First-principles data

Compound	Space group	System	Theory	Remark	Result
monoclinic HgAlSiSb3	Pm	-	r2SCAN+rVV10	-	average volume per atom 28 A^3/atom
monoclinic CuTiO3	Cc	-	r2SCAN+U	-	E_f -2.2 eV/atom
ε-InSe	-	-	r2SCAN+rVV10	-	total magnetic moment per atom 0.0 Bohr magnetons per atom
trigonal BiInTe	P-3m1	-	HSE06 with spin-orbit coupling	-	HSE06 band gap reduction due to spin-orbit coupling 0.00 eV; energy gap E_g from HSE06 neglecting spin-orbit interaction 0.00 eV
TiGeMoS4	P-1	-	r2SCAN+rVV10	-	calculated E_g (direct) 0.25 eV
Nb3Mn3GeSiB	P-6	-	r2SCAN meta-GGA	-	average volume per atom 14 A^3/atom
CaZnSiP2Te	R3m	-	r2SCAN meta-GGA	-	calculated electronic band gap 0.0 eV
monoclinic Mo2SiO6	P2_1/c	-	r2SCAN meta-GGA	-	average volume per atom 11 A^3/atom
Ni3Pd4Zn	P4/mmm	-	r2SCAN meta-GGA	the magnetic order is undecided	maximum local magnetic moment 0.99 Bohr magnetons; spontaneous magnetization 0.00 T; magnitude of the spin polarization at the Fermi level 0.00 %; lowest energy among non-FM spin configurations, referenced to FM 0.0 meV per magnetic atom
tetragonal Fe2Ga2Ge3	P4/nmm	-	r2SCAN meta-GGA	-	maximum local magnetic moment 2.28 Bohr magnetons; spontaneous magnetization 0.00 T; magnitude of the spin polarization at the Fermi level 0.00 %; lowest energy among non-FM spin configurations, referenced to FM -158 meV per magnetic atom
orthorhombic Ni4BiAs3	Cmcm	-	r2SCAN meta-GGA	-	bulk elastic modulus 129 GPa
monoclinic LiGd4H3Cl8	Pm	-	r2SCAN meta-GGA	-	average volume per atom 21 A^3/atom
orthorhombic La12CoNiSb10Te2	Pmm2	-	r2SCAN meta-GGA	-	E_f -1.4 eV/atom
tetragonal Sc3Nb2Fe8Zn2	I-4	(211) surface plane	r2SCAN meta-GGA	-	surface formation energy 2.0 J/m2
monoclinic Rb3Hg3Cd	C2/m	-	r2SCAN meta-GGA	-	total magnetic moment per atom 0.0 Bohr magnetons per atom
ScFe4Be8	I4/mmm	-	a learned potential, on a structure that the potential relaxed and DFT didn't	-	V_MLIP (MLIP-relaxed geometry, not DFT-relaxed) 9.81 A^3/atom; energy of formation ΔE_f from a machine-learned interatomic potential at the geometry optimized with that potential rather than DFT -0.168 eV/atom; ΔE_MLIP vs. competing phases (MLIP-relaxed, not DFT-relaxed) 50 meV per atom